First-principles data

Crystal  Symmetry  Case  Functional  Result
Sn2O3  C2/m  sheet, 2 layers  rVV10  electron affinity (EA) 3.95 eV
ordered WTe0.75S1.25  Pm, no. 6  -  rVV10  E_f -0.48 eV/atom